formula & symmetry & case & method & remark & result \\
\hline
hydroxyl-covered (0001) face of alpha-Al2O3 bearing 15.3 bridged OH groups per square nanometre & - & F atom (in C2F3O2; bonded to C; accepting an H bond from O; one of 3 alike) of the adsorbed product of the step OH* + CF3COOH → O2CCF3* + H2O, areal coverage of 0.73 per square nanometer & r2SCAN+rVV10 & the product may have lower forms & bond length F-C 1.35 Å; hydrogen-bond length from H to its acceptor (accepted from O) 2.08 Å; height above the adsorbate-free surface's top heavy atom 2.5 Å \\
splitting of chemisorbed TiI3 into adsorbed TiI2 and an iodine adatom on Al-terminated Al3Ti(110) & - & - & optB88-vdW//rev-vdW-DF2 & the same calculation in rev-vdW-DF2 missed its lab check & activation barrier from the adsorbed reactant 0.27 eV \\
TaHCp adsorbed on N-terminated ε-TaN(10-11) & - & - & rev-vdW-DF2 & - & shortest bond from adsorbate Ta to surface N 2.10 Å; shortest bond from adsorbate Ta to surface Ta 2.83 Å; shortest bond from adsorbate H to surface Ta 1.95 Å; longest Ta-C bond length within the adsorbate 2.42 Å; longest C-C bond length within the adsorbate 1.43 Å; Ta-H bond length within the adsorbate 1.90 Å \\
rearranged form of bare monoclinic HfO2(001) & - & recoil ejection of O from the surface, kick 25° from the outward normal at a random open azimuth to the O atom, which has 2 O-Hf bonds to the surface and is outermost, 1.06 nm² cell at 0 K, one trajectory after a recoil of 10.83 eV & r2SCAN molecular dynamics & - & gain in potential energy (at 5.72 fs) 2.40 eV; gain in potential energy (at 11.59 fs) 5.57 eV; gain in potential energy (at 20.64 fs) 7.68 eV; gain in potential energy (at 31.98 fs) 8.69 eV; gain in potential energy (at 45.75 fs) 9.27 eV; gain in potential energy (at 64.02 fs) 9.62 eV \\
lithium–bromine neutral-atom pair in isolation & - & zero of energy at infinitely separated atoms, lowest electronic state obtained & scalar-relativistic ωB97M-V & not checked against measurements & interaction energy (0.1 Å apart) 7370.3 eV; interaction energy (0.125 Å apart) 5120.1 eV; interaction energy (0.15 Å apart) 3709.5 eV; interaction energy (0.2 Å apart) 2118.2 eV; interaction energy (0.25 Å apart) 1324.7 eV; interaction energy (0.3 Å apart) 893.6 eV \\
amorphous GaZnO_x (Ga/Zn = 2/1) & - & O atom (neighbours Ga at 1.80 Å (which has 4 O), Ga at 1.85 Å (4 O), Zn at 2.00 Å (4 O); 3.36 Å from the defect) at an O vacancy (charge +2; the missing O was bonded to 2 Ga and 1 Zn; nearest metals Zn at 2.6 Å, Ga at 2.9 Å, Ga at 3.0 Å, Ga at 3.1 Å and Ga at 3.2 Å) & HSE06 ΔSCF on r2SCAN geometries & not checked against measurements; a learned potential made the glass; without the cell's charged background, about 0.2 eV higher per unit of positive charge & core-level O 1s binding-energy shift (relative to its element's mean in the defect-free film) 0.12 eV \\
tetragonal (P42/nmc) HfO2 with Y on 12.5% of the cation sites and compensating vacancies on 3.12% of the O sites & - & clamped to the polar phase's (111) plane at +2% biaxial strain, in its own lowest orientation, one quasi-random Hf28Y4O62 cell & DFT (LDA) & the same calculation in r2SCAN+rVV10 missed its lab check; the tetragonal cell is distorted, and is tetragonal only on average & mean static permittivity (at fixed strain) 36.9; static permittivity normal to the film (at fixed strain, with its fourfold axis at about 55° to the film's normal) 27.1; lowest principal static permittivity (at fixed strain) 24.9; middle principal static permittivity (at fixed strain) 30.7; highest principal static permittivity (at fixed strain) 54.9 \\
fourth transition state in the aqueous cleavage of the Si-O bond of Si(OH)2F-OSiH3 (a cluster model of SiO2) by water (helped by H3PO4) & - & 3 further explicit waters, etchant at 1 mol/L, associative path; at this point: Si-O breaks & ωB97M-V/SMD//B3LYP-D4 & - & Si-O Wiberg bond order (bond to the leaving group) 0.19; intrinsic atomic orbital charge on the central Si 1.96 e; intrinsic atomic orbital charge on the leaving O -0.87 e \\
(110)-oriented silicon with hydrogen surface termination outside the reaction site & - & band of the Ge-H stretch of GeH3 bonded to Ge (one mode per cell) at the reacting site before the step GeH3* → GeH* + H2(g) (at two bonded surface atoms (Ge-GeH3 and Ge-H)), cell covering 1.3 square nanometres & DFT-PBEsol & not checked against measurements & infrared intensity (per cell, field normal to the surface) 0.4 km/mol \\
wurtzite CdSe & P63mc, No. 186 & As_{Se}, growth conditions chosen to minimise the dopant's formation energy, chemical potentials of -0.1 eV (As) and -1.26 eV (Se) referenced to the elements & r2SCAN+rVV10 with HSE06 band edges & the defect may not keep this charge in a larger cell; an unsure finite-size correction; not checked against measurements & formation energy with Fermi level at valence band top (charge +5) 1.49 eV; formation energy with Fermi level at valence band top (charge +4) 1.44 eV \\
a-In–Ga–Zn–O with cation ratio In:Ga:Zn = 4:1:1 & - & In atom (bonded to 5 O; 3.18 Å from the defect) at interstitial H (charge -1; as a hydroxyl; nearest metals Ga at 2.5 Å, In at 2.6 Å, In at 2.7 Å, Ga at 2.8 Å and In at 3.1 Å) & DFT-r2SCAN & not checked against measurements; a learned potential made the glass; metals trap two of the electrons, and in HSE06 such forms are almost never as stable as charge +1; includes a lasting rearrangement of the glass; without the cell's charged background, about 0.2 eV higher per unit of positive charge; with the core hole its sign may differ & initial-state In 1s binding-energy shift (relative to its element's mean in the defect-free film) -0.31 eV; initial-state In 1s binding-energy shift (relative to the same atom without the defect) -0.50 eV \\
gas-phase reaction NbH5 + NH3 → NbH4(NH2) + H2 & - & - & transition-state theory on PBE0-D3(BJ)//ωB97M-V & not checked against measurements; the reactants first form a complex; the barrier from the reactants' complex may be much higher; at the collision or kT/h limit & log10 of the rate per molecule in s⁻¹ under 100 Pa of the co-reactant (200 °C) 7.0; log10 of the rate per molecule in s⁻¹ under 100 Pa of the co-reactant (300 °C) 7.0; log10 of the rate per molecule in s⁻¹ under 100 Pa of the co-reactant (400 °C) 6.9 \\
amorphous form of InGaZnO4 & - & Ga atom (bonded to 5 O; 2.86 Å from the defect) at interstitial H (charge +1; as a hydroxyl; nearest metals Zn at 2.2 Å, In at 2.6 Å, Ga at 2.7 Å, In at 2.8 Å and Ga at 2.9 Å) & LAK on r2SCAN geometries & such values missed their lab check; a learned potential made the glass & quadrupole coupling C_Q of ⁷¹Ga -11.7 MHz \\
near-interface dangling-bond defect on a Si atom bonded to three O atoms, in SiO2 on (001) silicon (model 3) & - & d_int = 3.6 Å (in a-SiO2, from interface #2) & DFT-HSE06 & one site in one model; one charge is only metastable; this method missed its lab check & transition level above valence band of Si (0/-1) 1.86 eV \\
amorphous SiO2 surface with an OH density of 4.1 nm⁻² & - & reaction O-H* + Hf(OtBu)4 → O-Hf(OtBu)3* + tBuOH (Hf(OtBu)4 = tetrakis(tert-butoxo)hafnium) at a full inhibitor layer of (dimethylamino)trimethylsilane (bound by SiMe3(NMe2) + H* → SiC3H9* + C2H7N; 2.8 per nm²), less one molecule per cell,, cell footprint 1.45 nm² & ωB97M-V//r2SCAN+rVV10 & not checked against measurements; one patch of a glass that a learned potential made; the slab has a lower form & transition-state energy (relative to the separated reactants) -0.52 eV; activation barrier (from the adsorbed state) 0.63 eV; reaction energy (from the separated reactants to the adsorbed products) -1.34 eV; reaction energy (from the separated reactants to the separated products) -0.57 eV \\
Al & Fm-3m, No. 225 & Ti-S pair (Ti on Al's site and S off-centre on a vacant Al site), supercell of 108 sites, pair distance 2.42 Å, ideal sites 2.82 Å apart, 4 shared host neighbours, S with 5 neighbouring Al & PBEsol on rescaled r2SCAN geometries & the same calculation in r2SCAN missed its lab check on indium's pairs in Cu and Ag; takes r2SCAN's k-mesh correction, which is too large for this functional; may include binding to the vacancy beside S; the interaction reaches far, so further shells and periodic images may matter & binding energy (positive if they attract) 0.214 eV \\
Hf2PbC MAX phase & - & DFT-r2SCAN optimised crystal structure & r2SCAN+SOC & - & product ρλ of resistivity and mean free path (constant mean free path, along a) 10.3 ×10⁻¹⁶ Ω m²; product ρλ of resistivity and mean free path (constant mean free path, along c) 59.5 ×10⁻¹⁶ Ω m²; product ρλ of resistivity and mean free path (constant mean free path, from the conductivity's mean over directions) 14.2 ×10⁻¹⁶ Ω m² \\
unimolecular decomposition NBr3⁻ → Br⁻ + NBr2 in vacuum & - & - & ωB97M-V//ωB97X-D3(BJ) & not checked against measurements & dissociation energy at 0 K 0.31 eV \\
bare Co(0001) & - & ordered monolayer of the carboxylic acid C12H24O2 (R-COOH → RCOO* + ½ H2, R = undecyl), 3.81 molecules per nm², 1 per cell & rev-vdW-DF2 & not checked against measurements & reaction energy per molecule (from the uncoated surface and the gas, negative if favourable) -1.87 eV; reaction energy per area (from the uncoated surface and the gas, negative if favourable) -7.1 eV/nm²; work function of the uncoated surface 5.22 eV \\
F on O's site in amorphous In-Zn oxide (In:Zn = 1:2) & - & mean over sites & DFT-r2SCAN & a learned potential made the glass; not checked against measurements; some sites trap no further electrons; some of its traps are shallow in r2SCAN, and may ionise in a larger cell & transition level below conduction band (+1/-1) -1.15 eV \\
acetylacetone in its enol form on bare Ru(0001) & - & molecular adsorption, coverage 0.99 nm⁻² & RPA@PBEsol//r2SCAN+rVV10 & this method missed its lab check & adsorption energy (negative if bound) -1.43 eV \\
MgO & Fm-3m, No. 225 & recoiling O atom, struck atom bonded to 6 Mg, 35.7 eV transferred, single event, 184 atoms per cell, 0 K, initial momentum along [-0.38 0.53 1], 33° off the direction to a bonded atom, Mg lying 1.8 Å downrange at a lateral offset of 1.1 Å & DFT-r2SCAN & not checked against measurements & potential energy over the perfect crystal's (at the trajectory's highest frame) 27.39 eV \\
BH3* → BH2* + H* on Mo(110) precovered with 10.7 O/nm² & - & 1.12 nm² of surface per periodic cell & r2SCAN+rVV10//rev-vdW-DF2 & the same calculation in rev-vdW-DF2 missed its lab check on clean surfaces' barriers; the layer has a lower arrangement that the search missed; the barrier may be far too high, as the path may not begin at the reactant's lowest pose; the layer rearranges into a higher form than its reference, and a lower one may exist; the barrier may be too low, as DFT didn't follow the whole path; any barrier to entering the layer is left out & energy of the transition state relative to the gas-phase reactant -1.46 eV \\
the reaction CH2NH2* → CH2* + NH2* on Rh(111) & - & - & rev-vdW-DF2 & - & C-N distance in the transition state (breaking bond) 2.19 Å; magnitude of the transition state's imaginary frequency (rigid slab) 455 cm-1; net Bader charge on the adsorbate in the transition state -0.32 e; zero-point correction to the forward barrier -0.21 eV \\
a-In–Ga–Zn–O with cation ratio In:Ga:Zn = 1:3:6 & - & Ga atom (bonded to 4 O; 3.54 Å from the defect) at an O vacancy holding two H (charge 0; as two H on metals; the missing O was bonded to 1 Ga and 3 Zn; nearest metals Zn at 2.0 Å, Zn at 2.1 Å, Ga at 2.6 Å, Zn at 2.8 Å and Zn at 3.3 Å) & DFT-r2SCAN & not checked against measurements; a learned potential made the glass; with the core hole its sign may differ & initial-state Ga 1s binding-energy shift (relative to its element's mean in the defect-free film) 0.01 eV; initial-state Ga 1s binding-energy shift (relative to the same atom without the defect) 0.05 eV \\
Si3H8_ad → SiH3SiHSiH3_ad + H_ad on IrSi (011) (Si-terminated, axes b < a < c) & - & - & harmonic transition-state theory on r2SCAN+rVV10//rev-vdW-DF2 & the same calculation in rev-vdW-DF2 missed its lab check on barriers; it probably has a faster way to split; no saddle was found on the path & log10 of the reaction probability per collision from the gas (300 °C) 0.0 \\
a-In–Ga–Zn–O with cation ratio In:Ga:Zn = 2:2:1 & - & O atom (bonded to 1 In and 2 Ga; 3.35 Å from the defect) at interstitial H (charge +1; as a hydroxyl; nearest metals Ga at 2.3 Å, Zn at 2.6 Å, Ga at 2.9 Å, In at 3.1 Å and Ga at 3.2 Å) & LAK on r2SCAN geometries & such values missed their lab check; a learned potential made the glass; includes a lasting rearrangement of the glass & quadrupole coupling C_Q of ¹⁷O 5.55 MHz \\
Cu & Fm-3m & free-standing 0.72 nm thick (100) film, 4 atomic layers, 300 K, current along [011] & DFT-r2SCAN & not checked against measurements & ballistic conductance per width 11.3 G₀/nm; ballistic conductance per cross-sectional area 1.23 ×10¹⁵ S/m²; ratio to the bulk's ballistic conductance per area 1.04; ratio to the bulk's conductivity (at the same constant relaxation time) 0.932 \\
rutile TiO2 supercell (8 formula units) with 1 Hf substituting for Ti & - & monoclinic Cm-phase film, (110) orientation, biaxial strain of +2% & DFT-PBEsol & not checked against measurements; for one orientation of the dopants & strain energy relative to the stress-free cell 28.7 meV per formula unit; mean in-plane stress (positive if tensile) 6.5 GPa \\
N on an outer site of S in free-standing monolayer TiS3 & - & - & rev-vdW-DF2 & a carrier spreads over the cell; such values missed their lab check & transition level above valence band (+1/0) -0.58 eV; transition level below conduction band (+1/0) 0.88 eV; transition level relative to the vacuum level (+1/0) -6.16 eV; transition level above valence band (0/-1) 0.29 eV; transition level below conduction band (0/-1) 0.01 eV; transition level relative to the vacuum level (0/-1) -5.29 eV \\
the gas-phase dissociative ionization e⁻ + SnCl4(OH2) → SnCl4 + H2O⁺ + 2 e⁻ & - & - & PBE0-D3(BJ)//ωB97X-D3(BJ) & not checked against measurements & thermochemical threshold energy at 0 K 12.66 eV \\
CH2CCHCCH2_ad → CH2CCHCCH_ad + H_ad on PtSi (011) (Si-terminated, axes b < a < c) & - & - & harmonic transition-state theory on rev-vdW-DF2 & this method missed its lab check on barriers & log10 of the forward rate constant in s⁻¹ (200 °C) -0.1; log10 of the forward rate constant in s⁻¹ (300 °C) 2.0; log10 of the forward rate constant in s⁻¹ (400 °C) 3.6; log10 of the backward rate constant in s⁻¹ (300 °C, per site at unit coverages) -0.2 \\